K-Au compound K2Au (I4/mmm, no. 139)
functional: r2SCAN+rVV10
Fermi-level density of states: 0.583 per eV per atom

CaAu2Ge2 (I4/mmm)
functional: r²SCAN
Fermi-level density of states: 0.276 per eV per atom